{"formula": "a-InGaZnO4 at a low density of 5.53 g/cm³", "case": "O atom (bonded to 1 In and 2 Ga at 1.84 to 2.11 Å), defect-free, quenched sample 8", "xc": "LAK on r2SCAN geometries", "remark": "such values missed their lab check; a learned potential made the glass", "quadrupole coupling C_Q of ¹⁷O [MHz]": 4.90}
{"formula": "the aqueous oxidation of the Ge-Si bond of GeHF2-SiH3 (a cluster model of SiGe) by HO2⁻", "case": "3 further explicit waters, etchant at 1 mol/L, multistep oxidation", "xc": "B3LYP-D4/C-PCM", "remark": "this method missed its lab check; ωB97M-V's barriers for Ge and SiGe are far above those from measured etch rates", "Gibbs energy rise at 25 °C (between the two points that set ωB97M-V's barrier) [kJ/mol]": 61.5}
{"formula": "SrCu2Si2", "sg": "I4/mmm", "xc": "PBEsol + Boltzmann transport", "remark": "the same calculation in r2SCAN missed its lab check", "phonon-limited resistivity at 295 K (along a) [μΩ cm]": 11.1, "phonon-limited resistivity at 295 K (along c) [μΩ cm]": 7.21, "phonon-limited resistivity at 295 K (averaged over directions) [μΩ cm]": 9.40}
{"formula": "interstitial O2 molecule in 5:1:6 amorphous In-Ga-Zn oxide (ratio In:Ga:Zn)", "case": "at a site beside a void where it rests at charge 0 as a triplet O2 molecule, with O bonded to Zn at 2.33 Å, and O bonded to In at 2.56 Å, Fermi level at the conduction band minimum, against O2 gas", "xc": "HSE06 hybrid DFT", "remark": "a learned potential made the glass; not checked against measurements, and a related check on crystals missed; without dispersion; one site in one model; includes a lasting rearrangement of the glass", "formation energy (charge -1) [eV]": 0.79}
{"formula": "dissociative electron ionisation of isolated CH3CF2CH3 (products: CH3CF2, CH3⁺, 2 e⁻)", "case": "parent molecule: 2,2-difluoropropane", "xc": "ωB97M-V//ωB97X-D3(BJ)", "thermochemical threshold energy at 0 K [eV]": 13.83}
{"formula": "sapphire (aluminium oxide)", "case": "selenium at the oxygen position, net spin 0 μB at charge +6 and 1 μB at charge +5", "xc": "DD-r2SCAN", "remark": "it has rearranged away from the named sites; an unsure charge correction", "transition level above valence band (+6/+5) [eV]": 1.00, "transition level below conduction band (+6/+5) [eV]": 9.15}
{"formula": "free-standing HfO2 slab (parent phase: monoclinic P21/c, orientation: (-111), cation layers: 5)", "case": "with 5 H2O taken up on each face per 44 Å² cell", "xc": "r2SCAN+rVV10", "remark": "not checked against measurements", "spacing between cation layers 1 and 2 (counted from the surface, mean of both faces) [Å]": 3.131, "spacing between cation layers 2 and 3 (counted from the surface, mean of both faces) [Å]": 3.139}
{"formula": "polar orthorhombic (Pca21) Hf0.5Zr0.5O2 with Ca on 3.12% of the cation sites and compensating vacancies on 1.56% of the O sites", "case": "(001) film at +2% biaxial strain, one quasi-random Zr16Hf15CaO63 cell, uniform polarization reversal with the polar and spacer layers swapping roles", "xc": "r2SCAN+rVV10", "remark": "not checked against measurements", "energy of the reversed state relative to the start, with the dopants left in place [meV per formula unit]": 9.2, "spontaneous polarization (half the charge switched along c) [μC/cm²]": 42.4}
{"formula": "the gas-phase dissociative electron attachment e⁻ + TiCl2(NH3) → TiCl(NH3) + Cl⁻", "xc": "PBE0-D3(BJ)//ωB97X-D3(BJ)", "remark": "not checked against measurements; a ground state's spin is unsure", "thermochemical threshold energy at 0 K [eV]": 1.59}
{"formula": "bare Si(100), with buckled dimers (p(2×2))", "case": "N atom (bonded to 2 C and Zr, and to Si of the surface; one of 2 alike) of intact adsorbed ZrCp(NMe2)3, coverage 0.85 per nm²", "xc": "r2SCAN+rVV10", "remark": "partly dissociated, with a bond stretched by over 18%", "bond length N-C [Å]": 1.48, "bond length N-Zr [Å]": 2.47, "bond length N-Si (to the surface) [Å]": 1.87, "height above the adsorbate-free surface's top heavy atom [Å]": 1.4}
{"formula": "amorphous In-Ga-Zn oxide (In:Ga:Zn = 1:3:2)", "case": "Ga atom (neighbours O at 1.81, 1.85 and 1.85 Å; nearest metal In at 2.83 Å; 2.79 Å from the defect) with the most spin in its sphere at an O vacancy holding one H (charge 0; as H on metal; the missing O was bonded to 2 Ga and 1 Zn; nearest metals Ga at 1.7 Å, Zn at 2.0 Å, Ga at 2.8 Å, Ga at 3.3 Å and Ga at 3.3 Å)", "xc": "HSE06 on r2SCAN geometries", "remark": "a learned potential made the glass; it may ionize in a larger cell; this form is never the stable one in HSE06", "net s spin on the atom (in its PAW sphere) [electrons]": 0.101, "net p spin on the atom (in its PAW sphere) [electrons]": 0.094, "net d spin on the atom (in its PAW sphere) [electrons]": 0.011}
{"formula": "ruthenium monoaluminide", "sg": "No. 221", "case": "V_Al–He complex", "xc": "RPBE on rescaled r2SCAN geometries", "remark": "not checked against measurements; the lone vacancy reconstructs, with one Ru atom moved from its own site to a site of Al", "log10 of the vacancies per host atom needed to trap half of the He (100 °C)": -40.5, "log10 of the vacancies per host atom needed to trap half of the He (400 °C)": -22.4, "log10 of the vacancies per host atom needed to trap half of the He (800 °C)": -14.0}
{"formula": "Au_3/Gr", "case": "unreacted with the surface", "xc": "r2SCAN+rVV10", "remark": "this method missed its lab check", "energy of the heaped or upright form less the flat-lying form [eV]": -0.40}
{"formula": "TiO2 in its anatase form", "case": "(101) film at -0.5% biaxial strain, space group C2/m, the ideal anatase cell's axes, single domain at 0 K and fixed strain", "xc": "GGA-PBEsol", "remark": "the same calculation in r2SCAN+rVV10 missed its lab check", "mean static permittivity": 50.6, "static permittivity normal to the film": 61.8, "static permittivity along a": 65.5, "static permittivity along b": 57.1, "static permittivity along c": 29.1}
{"formula": "HF-induced splitting of Si(OSiH3)(OH)F-OSiH3 (SiO2 model cluster) at its Si–O bond under aqueous conditions", "case": "3 further explicit waters, etchant at 1 mol/L, associative path", "xc": "LC-ωPBE-D3(BJ)/SMD//B3LYP-D4", "remark": "this method missed its lab check", "Gibbs energy of the reactant complex relative to the separated reactants (25 °C) [kJ/mol]": 21.2, "Gibbs energy of the first transition state relative to the separated reactants (Si-F forms and 2 H transfers, 25 °C) [kJ/mol]": 47.6, "Gibbs energy of the first intermediate relative to the separated reactants (adduct, 25 °C) [kJ/mol]": 27.1, "Gibbs energy of the second transition state relative to the separated reactants (H transfer, 25 °C) [kJ/mol]": 37.0, "Gibbs energy of the second intermediate relative to the separated reactants (adduct, 25 °C) [kJ/mol]": 38.2, "Gibbs energy of the third transition state relative to the separated reactants (Si-O breaks, 25 °C) [kJ/mol]": 48.8}
{"formula": "Heusler Ag2InLa", "case": "r2SCAN structure", "xc": "LAK + Boltzmann transport with a constant relaxation time", "remark": "the same calculation in r2SCAN missed its lab check on Hall coefficients for a constant mean free path; the lattice has imaginary phonons at 295 K in one or more functionals", "ordinary weak-field Hall coefficient at 295 K (negative if electron-like) [×10⁻¹⁰ m³/C]": -0.504}
{"formula": "β-carborundum", "case": "chlorine at an interstitial site, charge +1, no free-carrier scattering, 1e20 defects/cm³, 300 K, relaxation-time approximation", "xc": "r2SCAN + T-matrix and Boltzmann transport", "remark": "this method missed its lab check on dopants that give free carriers; the defect's scattering is probably a little low; may not be converged in the phonon mesh", "phonon frequency (below which 50% of the heat is carried) [THz]": 2.1, "phonon mean free path (below which 50% of the heat is carried) [nm]": 2500}
{"formula": "RuF2 + F channel of gas-phase RuF3 dissociation", "xc": "ωB97M-V//ωB97X-D3(BJ)", "remark": "not checked against measurements", "bond dissociation energy at 0 K [eV]": 3.19}
{"formula": "amorphous multicomponent oxide with In, Ga and Zn cations in a mole ratio of 1:1:4", "case": "O atom (bonded to 1 Ga and 2 Zn; 3.93 Å from the defect) at an O vacancy (charge 0; the missing O was bonded to 4 Zn; nearest metals Zn at 1.7 Å, Zn at 1.9 Å, Zn at 1.9 Å, Zn at 3.0 Å and In at 3.4 Å)", "xc": "r2SCAN meta-GGA", "remark": "such values missed their lab check; a learned potential made the glass", "quadrupole coupling C_Q of ¹⁷O [MHz]": -2.70, "field-gradient asymmetry η": 0.72}
{"formula": "SiO2-covered Si(001) (model #2)", "case": "O atom (bonded to 2 Si at 1.61 to 1.65 Å with an angle of 138°; 2.4 Å from the defect's centre; 0.3 Å into the amorphous SiO2 from the interface) at an O vacancy with added H (charge 0; spin moment 1 μB; 1.1 Å into the Si from the interface) in a stack", "xc": "PBEsol ΔSCF on HSE06 geometries", "remark": "atoms' shifts narrowly missed their lab check; one small model of the interface; the passivant doesn't stay bonded at the defect", "initial-state part of the O 1s shift (relative to the mean line inside the amorphous SiO2 without the defect) [eV]": 0.04, "final-state (screening) part of the O 1s shift (relative to the mean line inside the amorphous SiO2 without the defect) [eV]": -0.97}
{"formula": "gaseous SeCl(NH2)", "case": "name: amidochloroselenium", "xc": "ωB97X-D3(BJ)", "zero-point energy [eV]": 0.766, "lowest harmonic wavenumber [cm-1]": 214, "highest harmonic wavenumber [cm-1]": 3679}
{"formula": "V_O defect in amorphous In-Ga oxide, In/Ga = 1/2", "case": "mean over sites", "xc": "r2SCAN + transition-state theory", "remark": "a learned potential made the glass; not checked against measurements", "log10 of the lowest-barrier hop's rate per second (charge +2, the vacancy moves, at 100 °C)": 3.8, "log10 of the lowest-barrier hop's rate per second (charge +2, the vacancy moves, at 250 °C)": 6.4, "log10 of the lowest-barrier hop's rate per second (charge +2, the vacancy moves, at 400 °C)": 7.9}
{"formula": "one Mo atom on free-standing monolayer h-BN with a single B vacancy, at 4% biaxial tension", "xc": "rev-vdW-DF2 on r2SCAN+rVV10 geometries", "remark": "not checked against measurements; leaving the opening costs more", "barrier to pass through the sheet from where it lands [eV]": 1.00}
{"formula": "neutral Ar atom interacting with a neutral Y atom in vacuum", "case": "lowest electronic state found, head-on collision, by centre-of-mass energy", "xc": "scalar-relativistic r2SCAN", "remark": "not checked against measurements", "distance of closest approach (at 1 eV) [Å]": 2.373, "distance of closest approach (at 3 eV) [Å]": 2.063, "distance of closest approach (at 10 eV) [Å]": 1.728, "distance of closest approach (at 30 eV) [Å]": 1.416, "distance of closest approach (at 100 eV) [Å]": 1.081, "distance of closest approach (at 300 eV) [Å]": 0.809}
{"formula": "regular Si-Si bond with added 2 F near the interface of Si4O5N2 on Si(001)", "case": "1.0 Å into the Si from interface 1", "xc": "HISS", "remark": "one site in one model; not checked against measurements", "binding energy (positive if bound) relative to 2 free F atoms (charge 0 before and after) [eV]": 9.38, "binding energy (positive if bound) relative to 2 free F atoms (Fermi level at the VBM of Si) [eV]": 9.38, "binding energy (positive if bound) relative to 2 free F atoms (Fermi level at mid-gap of Si) [eV]": 9.38, "binding energy (positive if bound) relative to 2 free F atoms (Fermi level at the CBM of Si) [eV]": 9.38}
{"formula": "one K atom on free-standing monolayer 1T-PtSe2 with one Se vacancy in the upper face", "xc": "RPBE on r2SCAN+rVV10 geometries", "remark": "the same calculation in r2SCAN+rVV10 missed its lab check", "binding energy (at its deepest site, against the free atom, positive if bound) [eV]": 2.23, "energy relative to an adatom on the pristine sheet (at its deepest site) [eV]": -0.79}
{"formula": "Au lattice-matched in-plane to an Pd(111) substrate", "xc": "rev-vdW-DF2", "remark": "the same calculation in r2SCAN+rVV10 missed its lab check on wetting", "energy per atom to add monolayer 1 from the unstrained bulk metal (negative if it wets) [eV]": -0.33, "energy per atom to add monolayer 2 from the unstrained bulk metal [eV]": -0.01, "energy per atom to add monolayer 3 from the unstrained bulk metal [eV]": 0.07, "change in surface energy from the first monolayer, against the bulk metal [J/m²]": -0.80, "binding energy per atom of the first monolayer against free atoms (positive if bound) [eV]": 3.70, "energy per atom to bury the first monolayer under the substrate's top layer [eV]": 0.25}
{"formula": "polar orthorhombic (Pca2_1) ZrO2, Ca on 3.12% of cation sites, compensating O vacancies on 1.56% of O sites, uncompensated O vacancies on 3.12% of O sites", "case": "stress-free, one quasi-random Zr31CaO61 cell", "xc": "DFT-LDA", "remark": "not checked against measurements", "mean static permittivity (at fixed strain)": 26.1, "mean optical permittivity": 5.97, "static permittivity along the long axis a (at fixed strain)": 21.5, "static permittivity along b (at fixed strain)": 26.4, "static permittivity along the polar axis c (at fixed strain)": 30.3}
{"formula": "the gas-phase dissociation YCp → Y + Cp", "xc": "r2SCAN-D4//ωB97X-D3(BJ)", "remark": "not checked against measurements; a ground state's spin is unsure; an atom's spin-orbit lowering may be too small", "bond dissociation energy at 0 K [eV]": 3.69}
{"formula": "the gas-phase dissociation Ge(CF3) → Ge + CF3", "xc": "ωB97M-V//ωB97X-D3(BJ)", "remark": "not checked against measurements; an atom's spin-orbit lowering may be too small", "bond dissociation energy at 0 K [eV]": 2.63}
{"formula": "ruthenium (0001) surface with an ordered (2×2) oxygen adlayer in hcp hollows at 1/4 monolayer coverage", "case": "reaction MoO2Cl2 → MoOCl2* + O*, 1.01 nm² cell", "xc": "optB88-vdW//r2SCAN+rVV10", "remark": "r2SCAN+rVV10 missed its lab check on barriers; a higher saddle may lie on the way", "activation barrier (from the adsorbed state) [eV]": 0.62, "transition-state energy (relative to the separated reactants) [eV]": -1.39}
{"formula": "amorphous multicomponent oxide with In, Ga and Zn cations in a mole ratio of 10:1:1", "case": "In atom (neighbours O at 2.06, 2.08, 2.09, 2.09 and 2.38 Å; nearest metal In at 3.11 Å; 2.36 Å from the defect) at an O vacancy (charge +2; the missing O was bonded to 4 In; nearest metals In at 2.1 Å, In at 2.4 Å, In at 2.6 Å, In at 2.6 Å and Zn at 3.4 Å)", "xc": "r2SCAN ΔSCF", "remark": "not checked against measurements; a learned potential made the glass; without the cell's charged background, about 0.2 eV higher per unit of positive charge", "core-level In 3d binding-energy shift (relative to its element's mean in the defect-free film) [eV]": 0.29}